## Ti2TaNbO8 (Immm), (010) surface, 9.9 Å film
PBEsol+DMFT results
maximum PM-phase persistent d-shell moment: 1.167 μ_B
largest instantaneous d-shell magnetic moment: 1.752 μ_B

## A15 Nb3Ge
PBEsol+DMFT results
maximum PM-phase persistent d-shell moment: 0.161 μ_B
largest instantaneous d-shell magnetic moment: 1.730 μ_B
effective mass enhancement: 1.119

## CuMn5S8 (copper manganese sulfide) (F-43m, cubic), neutral interstitial copper (Cu_i), periodic cell with 28 atoms
PBEsol+DMFT results
maximum PM-phase persistent d-shell moment: 3.589 μ_B
largest instantaneous d-shell magnetic moment: 3.768 μ_B

## TaSnPtS6 (tantalum tin platinum sulfide) (P1, triclinic), vanadium dopant on a tantalum site, substitution level 1/4
PBEsol+DMFT results
maximum PM-phase persistent d-shell moment: 2.644 μ_B
largest instantaneous d-shell magnetic moment: 2.881 μ_B

## Zr-Pd-Bi compound Zr2PdBi3 (P-4m2, tetragonal)
PBEsol+DMFT results
maximum PM-phase persistent d-shell moment: 0.019 μ_B
largest instantaneous d-shell magnetic moment: 0.731 μ_B
effective mass enhancement: 1.006

## TiCo2Si (Fm-3m), (110) surface, 8.0 Å film
PBEsol+DMFT results
maximum PM-phase persistent d-shell moment: 0.311 μ_B
largest instantaneous d-shell magnetic moment: 1.593 μ_B
effective mass enhancement: 1.489

## Nb-Co-Ni compound NbCo2Ni (R-3m, rhombohedral), (0001) surface plane, 6.2 Å thick
PBEsol+DMFT results
maximum PM-phase persistent d-shell moment: 0.495 μ_B
largest instantaneous d-shell magnetic moment: 1.782 μ_B
effective mass enhancement: 1.806

## Mn-Rh-Pt-Al compound MnRhPtAl (F-43m, cubic), (110) surface plane, 4.3 Å thick
PBEsol+DMFT results
maximum PM-phase persistent d-shell moment: 4.068 μ_B
largest instantaneous d-shell magnetic moment: 4.152 μ_B

## Sc4Rh2Ga (R-3m)
PBEsol+DMFT results
maximum PM-phase persistent d-shell moment: 0.000 μ_B
largest instantaneous d-shell magnetic moment: 1.190 μ_B
effective mass enhancement: 1.015

## BaCaCuO3 (barium calcium copper oxide) (C2/m, monoclinic), (100) surface plane, 6.2 Å thick
PBEsol+DMFT results
maximum PM-phase persistent d-shell moment: 0.086 μ_B
largest instantaneous d-shell magnetic moment: 0.733 μ_B
effective mass enhancement: 1.364

## Co4Fe3Ni (P-4m2)
PBEsol+DMFT results
maximum PM-phase persistent d-shell moment: 1.747 μ_B
largest instantaneous d-shell magnetic moment: 2.349 μ_B

## Ca-Mn-Al compound CaMn4Al8 (I4/mmm, tetragonal), neutral aluminum-on-manganese antisite defect (AlMn), periodic cell with 26 atoms
PBEsol+DMFT results
remark: not the ground state
maximum PM-phase persistent d-shell moment: 1.269 μ_B
largest instantaneous d-shell magnetic moment: 2.281 μ_B

## CoCrAs2 (cobalt chromium arsenide) (Pmn21, orthorhombic)
PBEsol+DMFT results
maximum PM-phase persistent d-shell moment: 2.528 μ_B
largest instantaneous d-shell magnetic moment: 2.965 μ_B

## cubic perovskite SrFeO3 (Pm-3m), Sb substituting for Fe, 1 in 7
PBEsol+DMFT results
maximum PM-phase persistent d-shell moment: 3.878 μ_B
largest instantaneous d-shell magnetic moment: 4.022 μ_B

## Heusler NbCo2Al (Fm-3m), (110) surface, 8.3 Å film
PBEsol+DMFT results
maximum PM-phase persistent d-shell moment: 0.351 μ_B
largest instantaneous d-shell magnetic moment: 1.747 μ_B
effective mass enhancement: 1.481

## Cr5BSi3 (P63/mcm, hexagonal)
PBEsol+DMFT results
maximum PM-phase persistent d-shell moment: 0.439 μ_B
largest instantaneous d-shell magnetic moment: 1.912 μ_B

## Ti6O (titanium oxide) (Cmmm, orthorhombic), (010) surface plane, 8.1 Å thick
PBEsol+DMFT results
maximum PM-phase persistent d-shell moment: 0.432 μ_B
largest instantaneous d-shell magnetic moment: 1.734 μ_B
effective mass enhancement: 1.366

## VRu3Te6 (vanadium ruthenium telluride) (R-3, rhombohedral)
PBEsol+DMFT results
maximum PM-phase persistent d-shell moment: 0.457 μ_B
largest instantaneous d-shell magnetic moment: 1.972 μ_B
effective mass enhancement: 1.266

## RhAsS (Pmn21, orthorhombic), (010) surface plane, 9.4 Å thick
PBEsol+DMFT results
maximum PM-phase persistent d-shell moment: 0.081 μ_B
largest instantaneous d-shell magnetic moment: 1.200 μ_B
effective mass enhancement: 1.078

## W-Mo-Ir-Ag compound WMoIrAg (Pmma, orthorhombic), (001) surface plane, 9.8 Å thick
PBEsol+DMFT results
maximum PM-phase persistent d-shell moment: 0.572 μ_B
largest instantaneous d-shell magnetic moment: 1.964 μ_B
effective mass enhancement: 1.281

## Cr-Co compound CrCo4 (I4/m, tetragonal), (110) surface plane, 7.7 Å thick
PBEsol+DMFT results
maximum PM-phase persistent d-shell moment: 1.036 μ_B
largest instantaneous d-shell magnetic moment: 2.191 μ_B
effective mass enhancement: 2.159

## Ba-Rh-Au-Zn compound Ba4Rh2AuZn (P-6m2, hexagonal)
PBEsol+DMFT results
maximum PM-phase persistent d-shell moment: 0.083 μ_B
largest instantaneous d-shell magnetic moment: 0.999 μ_B
effective mass enhancement: 1.043

## KRhSe2 (R-3m), Ba substituting for K, 25% Ba
PBEsol+DMFT results
maximum PM-phase persistent d-shell moment: 0.239 μ_B
largest instantaneous d-shell magnetic moment: 1.196 μ_B

## Y3Mn3S8 (R-3m), Ni substituting for Mn (4-fold site), 1 in 6
PBEsol+DMFT results
remark: not the ground state
maximum PM-phase persistent d-shell moment: 4.445 μ_B
largest instantaneous d-shell magnetic moment: 4.499 μ_B